Crystal	Symmetry	Functional	Result
Ti7N8	Fm-3m	r2SCAN	mass per unit volume 5.01 g/cm3; decomposition energy ΔEd (compound minus competing phases) 27 meV atom⁻¹; cohesive energy 6.57 eV atom⁻¹; density of states at the Fermi level 0.33 per eV per atom
AlTiSbO6	P42nm	r2SCAN	mass per unit volume 5.25 g/cm3; decomposition energy ΔEd (compound minus competing phases) 11 meV atom⁻¹; cohesive energy 5.74 eV atom⁻¹
TlScO3	R3c	r2SCAN	mass per unit volume 7.68 g/cm3; decomposition energy ΔEd (compound minus competing phases) 47 meV atom⁻¹; cohesive energy 5.18 eV atom⁻¹
Sc2ZnN	P4/nmm	r2SCAN	mass per unit volume 4.67 g/cm3; decomposition energy ΔEd (compound minus competing phases) 152 meV atom⁻¹; cohesive energy 4.72 eV atom⁻¹; density of states at the Fermi level 0.35 per eV per atom
Mn3Co3GeSiP	P-6	r2SCAN	mass per unit volume 7.28 g/cm3; decomposition energy ΔEd (compound minus competing phases) 32 meV atom⁻¹; cohesive energy 4.41 eV atom⁻¹; density of states at the Fermi level 0.32 per eV per atom
PrTiN2	Pnma	r2SCAN	mass per unit volume 6.75 g/cm3; density of states at the Fermi level 0.351 per eV per atom
ordered Na0.5Li0.5BC	P-6m2	r2SCAN	mass per unit volume 2.44 g/cm3; decomposition energy ΔEd (compound minus competing phases) 28 meV atom⁻¹; cohesive energy 5.31 eV atom⁻¹; density of states at the Fermi level 0.02 per eV per atom
Ca2CuTeO6	P-1	r²SCAN+U	mass per unit volume 5.14 g/cm3; decomposition energy ΔEd (compound minus competing phases) 12 meV atom⁻¹